Compound  Symmetry  Method  Result
Ir4Zn3Si  I4/mmm  r²SCAN  N(EF) including spin-orbit coupling 0.24 per eV per atom; atomization energy per atom with SOC 4.70 eV per atom
Hf3Zr3MnSb2  P-62m  r²SCAN  N(EF) including spin-orbit coupling 0.50 per eV per atom